crystal & symmetry & system & theory & remark & ¹⁷O isotropic hyperfine coupling constant [MHz] & uniaxial hyperfine constant b of the oxygen-17 nucleus (A∥ = a + 2b) [MHz] & ¹⁷O nuclear quadrupole coupling e²Qq/h [MHz] & spin density integrated over the atom's Voronoi cell [electrons] \\
\hline
alpha-aluminum oxide & - & C$_{Al}$-Zr$_{Al}$ associate, charge +1, spin 1/2, about C3 symmetry, nucleus: O with 2 Al at 1.77 to 1.80 Å and 1 Zr at 2.00 Å, 2.66 Å from the atom with the most spin, mean of 3 alike & PBEsol on HSE06 geometries & this charge is never the stable one & -5.40 & -3.49 & -2.86 & 0.024 \\
monoclinic hafnia & P2$_{1}$/c, monoclinic & Lu$_{Hf}$-Y$_{Hf}$ associate, charge -1, spin 1/2, about C1 symmetry, nucleus: O with 3 Hf at 2.05 to 2.16 Å, 2.65 Å from the atom with the most spin & PBEsol on HSE06 geometries & this charge is never the stable one & -9.84 & -18.5 & -1.78 & 0.119 \\
monoclinic zirconium dioxide & P2$_{1}$/c, monoclinic & Al$_{Zr}$-N$_{O}$ associate, charge +1, spin 1/2, on the O site with 3 Zr at a mean 2.09 Å, about C1 symmetry, nucleus: O with 3 Zr at 2.11 to 2.23 Å and 1 Al at 2.41 Å, 2.7 Å from the atom with the most spin & PBEsol on HSE06 geometries & this charge is never the stable one & -5.96 & -4.87 & -0.26 & 0.030 \\